{"compound": "intermetallic TaFeRh2", "space_group": "P4/mmm, tetragonal", "method": "BEEF-vdW", "net magnetic moment μ [μ_B/atom]": 0.64}
{"compound": "intermetallic RhAg2", "space_group": "I4/mmm, tetragonal", "method": "PBEsol+SOC", "net magnetic moment μ [μ_B/atom]": 0.12}
{"compound": "RuBr3 (ruthenium bromide)", "space_group": "C2/m, monoclinic", "method": "DFT-LDA", "net magnetic moment μ [μ_B/atom]": 0.25}
{"compound": "intermetallic YMn2Zn", "space_group": "R3m, rhombohedral", "method": "GGA-PBEsol", "net magnetic moment μ [μ_B/atom]": 0.00}
{"compound": "spinel MgV2O4", "space_group": "Fd-3m", "system": "+0.8% uniaxial strain along [001]", "method": "r²SCAN+rVV10", "remark": "not the ground state", "net magnetic moment μ [μ_B/atom]": 0.57}
{"compound": "LaTi2InC (lanthanum titanium indium carbide)", "space_group": "P4/mmm, tetragonal", "system": "lattice fixed to that of LaTi2AlC", "method": "r2SCAN meta-GGA", "net magnetic moment μ [μ_B/atom]": 0.29}
{"compound": "intermetallic NiCo2Cd3", "space_group": "P4/mmm, tetragonal", "system": "lattice fixed to that of NiCo2Al3", "method": "PBEsol+SOC", "net magnetic moment μ [μ_B/atom]": 0.07}
{"compound": "Mn2Ge (manganese germanide)", "space_group": "P6_3/mmc, hexagonal", "method": "HSE06 hybrid DFT", "net magnetic moment μ [μ_B/atom]": 2.77}
{"compound": "Heusler MnPd2In", "system": "ε_biax = -1.5% in the (001) plane", "method": "HSE06 hybrid DFT", "net magnetic moment μ [μ_B/atom]": 1.16}
{"compound": "LiMnCl6 (lithium manganese chloride)", "space_group": "C2/m, monoclinic", "system": "lattice fixed to that of LiTcCl6", "method": "HSE06 hybrid DFT", "net magnetic moment μ [μ_B/atom]": 0.25}
{"compound": "Mo3PdSe8 (molybdenum palladium selenide)", "space_group": "R-3, rhombohedral", "method": "PBEsol+SOC", "net magnetic moment μ [μ_B/atom]": 0.32}
{"compound": "Fe7Ga", "space_group": "I4/mmm", "method": "PBEsol+SOC", "net magnetic moment μ [μ_B/atom]": 2.04}